hexagonal Ba<sub>2</sub>Mg<sub>2</sub>CuP<sub>3</sub> in P6<sub>3</sub>/mmc was studied in r2SCAN shifted to the HSE06 gap, where its n(0) equals 2.89, its electronic part of the relative permittivity (ε<sub>el</sub>) equals 8.35, its refractive index at a wavelength of 589 nm equals 3.66, its long-wavelength birefringence equals 0.133, its double refraction for 589 nm light equals 0.433 and its direct absorption edge (α = 1 μm⁻¹) equals 1.81 eV.